First-principles data

According to r2SCAN+rVV10, a freestanding HfO2 membrane with (110) faces and 8 cation layers, derived from the polar oIII polymorph (Pca2_1) (top and bottom surfaces each with 1 adsorbed H2O per 36 Å² cell, polar direction c) (remark: not checked against measurements; sensitive to the arrangement of H; the k-mesh can miss a band edge) has a bulk-referenced electron affinity (average of the two surfaces) of 1.50 eV.

According to one-shot HSE06 on r2SCAN+rVV10 orbitals and geometries, a free-standing (110) slab of nonpolar orthorhombic (Pbcn) Hf0.5Zr0.5O2 with 3 cation layers (hkl relative to a 5.0 Å × 5.7 Å × 5.2 Å cell, alternating Hf and Zr cation planes, unpassivated) (remark: not checked against measurements; the k-mesh can miss a band edge) has a bulk-referenced electron affinity (average of the two surfaces) of 1.28 eV.

According to r2SCAN+rVV10, an antipolar Pbca ZrO2 (010) slab in vacuum (6 cation layers) (hkl in the 10.1 × 5.3 × 5.1 Å cell setting, 2 H2O/51 Å² adsorbed on each face) (remark: not checked against measurements; sensitive to the arrangement of H; the k-mesh can miss a band edge) has a bulk-referenced electron affinity (average of the two surfaces) of 2.86 eV.

At the one-shot HSE06 on r2SCAN+rVV10 orbitals and geometries level, a free-standing (100) film of 4 cation layers cut from body-centred tetragonal (P42/mnm) ZnO (Miller indices referred to a 5.5 × 5.5 × 3.3 Å cell, clean surface) (remark: not checked against measurements; the k-mesh can miss a band edge) shows a bulk-referenced electron affinity (average of the two surfaces) of 4.54 eV.

According to one-shot HSE06 on r2SCAN+rVV10 orbitals and geometries, an unsupported (001) slab of rutile TiO2 (space group P42/mnm) containing 10 cation layers (2×2 slab, coverage of 2 H2O per 84 Å² on each face) (remark: not checked against measurements; sensitive to the arrangement of H; one-shot gaps come out too wide in this compound; the k-mesh can miss a band edge) has a bulk-referenced electron affinity (average of the two surfaces) of 3.92 eV.

According to one-shot HSE06 on r2SCAN+rVV10 orbitals and geometries, a free-standing (001) film of 6 cation layers cut from θ (C2/m) Al2O3 (indexed on a 11.8 × 2.9 × 5.6 Å cell, 2×1 cell, with 3 HF taken up on each face per 34 Å² cell) (remark: not checked against measurements; some molecules are loosely bound and turn easily; sensitive to the arrangement of H; the k-mesh can miss a band edge) has a bulk-referenced electron affinity (average of the two surfaces) of 2.79 eV.

According to r2SCAN+rVV10, a freestanding (001)-oriented film of GeO2 in the α-PbO2 structure (Pbcn, 4 cation layers thick) (Miller indices referred to a 4.3 × 5.3 × 4.8 Å cell, clean surface) (remark: not checked against measurements; it may have no barrier to the lower form; only metastable; the k-mesh can miss a band edge) has a bulk-referenced electron affinity (average of the two surfaces) of 5.91 eV.

At the r2SCAN+rVV10 level, a free-standing (10-10) film of 6 cation layers cut from wurtzite (P63mc) GaN (2×1 cell, with 1 H2O taken up on each face per 33 Å² cell) (remark: not checked against measurements; sensitive to the arrangement of H; the k-mesh can miss a band edge) shows a bulk-referenced electron affinity (average of the two surfaces) of 2.24 eV.